First-principles data

r²SCAN-L run on PtAgCu₆ in No. 123 finished: formation energy from the elements = -0.04 eV per atom